DFT results

Within HSE06, lanthanum replacing hafnium adjacent to an oxygen vacancy (La_Hf–V_O) in m-HfO2 (charge -2, spin 1/2, on the O site with 3 Hf at a mean 2.08 Å, about C1 symmetry, nucleus: Hf with 6 O at 2.13 to 2.44 Å, with the most spin) (remark: hardly checked against measurements for such a metal; the orbital term is left out, and may be large; the isotropic part lacks core polarization) is found to have an isotropic hyperfine coupling constant of ¹⁷⁷Hf of 87.4 MHz and a dipolar ¹⁷⁷Hf hyperfine coupling constant T (A∥ = a_iso + 2T) of -9.09 MHz.